First-principles data

PBE0-D3(BJ)/SMD//B3LYP-D4 run on Si–Br bond-breaking reaction of Si(SiH3)3–Br, a cluster model for Si following halogen-based etching, with HF2⁻(aq), 1 further explicit water, etchant at 1 mol/L, associative path (remark: this method missed its lab check; no saddle was found, so a constrained structure stands in for it; in ωB97M-V/SMD it lies below a neighboring minimum, so is no barrier from that side; with so few waters the separated reactants lie too high, so the etchant seems too reactive) finished: free energy of the Si–F bond-forming transition state TS1 relative to the isolated reactants at 25 °C = 32.8 kJ mol⁻¹
r2SCAN run on amorphous oxide of In and Ga in the atomic ratio 1:1, O atom (bonded to 2 In and 1 Ga at 1.84 to 2.13 Å), defect-free, quenched sample 5 (remark: such values missed their lab check; a learned potential made the glass) finished: ¹⁷O QCC (C_Q) = 5.45 MHz, asymmetry η_Q of the quadrupole coupling tensor = 0.14
HSE06 run on monoclinic HfO2 (space group P21/c, monoclinic), complex of sulfur replacing oxygen and the hydrogen interstitial, charge 0, spin 1/2, on the O site with 3 Hf at a mean 2.08 Å, about C1 symmetry, nucleus: Hf with 6 O at 2.05 to 2.26 Å, 1 H at 2.36 Å and 1 S at 2.57 Å, 2.36 Å from the atom with the most spin (remark: this charge is never the stable one; the isotropic part lacks core polarization) finished: ¹⁷⁷Hf Fermi contact hyperfine interaction = -8.63 MHz, dipolar ¹⁷⁷Hf hyperfine coupling constant T (A∥ = a_iso + 2T) = -0.66 MHz
r2SCAN run on amorphous oxide of In and Ga in the atomic ratio 2:1, O atom (bonded to 1 In and 2 Ga at 1.83 to 2.12 Å), defect-free, quenched sample 3 (remark: such values missed their lab check; a learned potential made the glass) finished: ¹⁷O QCC (C_Q) = 4.76 MHz, asymmetry η_Q of the quadrupole coupling tensor = 0.15
PBEsol ΔSCF on r²SCAN+rVV10 geometries run on Ta(110) (clean surface), F atom (bonded to 3 Ta of the surface; one of 3 alike) of reacted ClF3 (split into Cl (on Ta) and 3 × F (on Ta)), coverage 0.81 per nm² (remark: its lab check passed, but had no case like this; other products may be lower) finished: binding energy of the F 1s photoemission line (zero at the Fermi level, calibrated using one measured line) = 685.53 eV
LAK on r²SCAN geometries run on amorphous In-Zn oxide (In:Zn = 1:3), O atom (bonded to 2 In and 2 Zn; 3.24 Å from the defect) at an O vacancy holding one H (charge +1; as H on metal; the missing O was bonded to 3 In and 1 Zn; nearest metals In at 2.0 Å, In at 2.3 Å, Zn at 2.6 Å, In at 2.7 Å and In at 3.6 Å) (remark: such values missed their lab check; a learned potential made the glass) finished: ¹⁷O QCC (C_Q) = -2.02 MHz
rev-vdW-DF2 run on a single P adatom on bare RuAl(110) finished: d_min(adatom–Ru) at the saddle point of the lowest-energy hopping path = 2.21 Å, z_TS − z_top(clean) for the lowest-barrier hop = 1.77 Å, Bader charge at the saddle point of the lowest-barrier hop = -0.63 e, magnitude of the adatom's Hirshfeld spin moment at the transition state of the lowest-barrier hop = 0.00 μ_B
r2SCAN run on Mo (space group Im-3m), ordered alloy with Cr on 1 of 16 Mo sites, neutral Mo15Cr cell of symmetry Pm-3m, in tension along [100], other stresses relaxed (remark: run without spin, though a magnetic state lies lower at the highest stress) finished: E_strain at tensile strain ε = 1% = 2.0 meV atom⁻¹, E_strain at tensile strain ε = 2.5% = 12.0 meV atom⁻¹, E_strain at tensile strain ε = 5% = 45.2 meV atom⁻¹, E_strain at tensile strain ε = 7.5% = 94.9 meV atom⁻¹, E_strain at tensile strain ε = 10% = 156.6 meV atom⁻¹, E_strain at tensile strain ε = 11.2% = 190.3 meV atom⁻¹